## Sr3YPt8 (R3m)
DFT (r2SCAN) results
resistivity–mean free path product along the worst axis: 12.6 ×10⁻¹⁶ Ω m²

## Sr3Au3Sn8 (C2/m)
DFT (r2SCAN) results
resistivity–mean free path product along the worst axis: 57.3 ×10⁻¹⁶ Ω m²